Simulation summary

Tl3SbO3 [R3m]; GW (G0W0@PBE); calculated band gap 1.75 eV
tetragonal Co7 Cu1 [No. 123]; EAM (force field); volume 11.2 A^3/atom
rhombohedral Fe3 O6 Se1 [No. 146]; rSCAN; electronic density of states near the Fermi level (within about 0.2 eV) 0.871 states/eV per atom; spin polarisation in the vicinity of the Fermi level -12.41 %; maximum local spin moment 3.881 μB
In4TeSe2S [Cm]; DFT-PBEsol; volume 26.9 A^3/atom
tetragonal Ti2 W1 [No. 139], under biaxial strain of -1.5% in the (001) plane; PET-OMAD-S (machine-learned potential); volume 15.9 A^3/atom
GaAl2 [Immm]; DFT (LDA); electronic density of states near the Fermi level (within about 0.2 eV) 0.403 states/eV per atom; mean Fermi speed 13.17 10⁵ m/s
hexagonal Al1 B2 N3 [No. 194], under 3 GPa pressure; PBE0@PBE; calculated min. direct gap 4.189 eV
monoclinic Al1 In1 N4 Y2 [No. 8]; DFT-PBE; volume 13.2 A^3/atom
CaZrO3 [P4mm]; HSE06@PBE; calculated band gap 5.20 eV
monoclinic Ag1 Au3 S2 [No. 12]; DFT-PBE; avg. NN distance at the Ag site (9 neighbors) 3.077 angstrom
monoclinic N2 O1 Si1 Ti1 [No. 9]; DFT-PBEsol (remark: doubtful: it includes the strain energy of another functional's geometry); formation energy per atom -1.72 eV/atom
hexagonal C2 Hf1 N2 Nb3 [No. 187]; DFT (LDA); electronic density of states near the Fermi level (within about 0.2 eV) 0.351 states/eV per atom
rhombohedral As2 Pb1 Si1 [No. 160], under biaxial strain of +1.5% in the (0001) plane; PBE+D3(BJ); unit-cell parameter a 3.936 angstrom; c 25.98 angstrom; density 5.505 g/cc; mean nearest-neighbour distance 2.463 angstrom; minimum first-shell distance around As 2.313 angstrom; longest As–neighbour distance in the first coordination sphere 2.488 angstrom
rhombohedral B2 N1 P1 [No. 160], under biaxial strain of +2% in the (0001) plane; DFT-PBE; strain energy Es 10.58 meV/atom; average in-plane stress (tensile positive) 9.353 GPa
Fe8CuNi3 [P-3m1]; EAM (force field) (remark: without LO-TO splitting); highest Γ-point phonon frequency 280 cm-1
Cd2SSe [P-4m2]; RPBE; volume 28.8 A^3/atom